First-principles data

Crystal	Symmetry	System	Functional	Remark	Result
Bi4Ti3O12	Pc, monoclinic	interstitial O (O_i)	r2SCAN with HSE06 band edges	further charges may be stable	ε(0/2−) − E_v 1.86 eV; E_c − ε(0/2−) 1.97 eV
AgCuZnSnTe4	I-4, tetragonal	Al replacing Sn (Al_Sn)	r2SCAN+rVV10 with HSE06 band edges	-	ε(0/−) − E_v 0.06 eV; E_c − ε(0/−) 0.38 eV
ZnGeN2	I-42d	(110) surface, ending in N over ZnGe, from the bulk band edges	HSE	-	E_vac − E_VBM 6.7 eV
TiFeRuGe	F-43m, cubic	neutral Ge vacancy (V_Ge), Ge-rich growth conditions	r²SCAN	ends as Ru on Ge's site beside a vacancy of Ru	formation energy without structural relaxation 4.48 eV
SrCaSn	Pnma, orthorhombic	Sb replacing Sn (Sb_Sn), in the growth environment that most promotes this defect	r2SCAN with HSE06 band edges	-	energy of defect formation with the Fermi level at the gap centre -0.10 eV
NbWSeS3	Pm, monoclinic	-	r2SCAN+rVV10	-	vertical distance between the top and bottom atoms of a layer 3.25 Å; layer strain upon isolation from the bulk 0.0 %; repeat distance per layer in the bulk 6.19 Å; closest atomic contact between neighboring layers 3.52 Å
bixbyite In2O3	Ia-3	S on O's site	HSE	shallow levels aren't counted	lower limit of the stable charge-state range 0 e
Ta2S	P4/nmm, tetragonal	-	r2SCAN+rVV10	-	ΔH_f -0.7 eV per atom